DFT results

Task: estimate the r2SCAN+rVV10 result for ZrCoSi (Pnma) (+1.2% biaxial strain in the (010) plane).
Answer: atomic volume 15 Å³/atom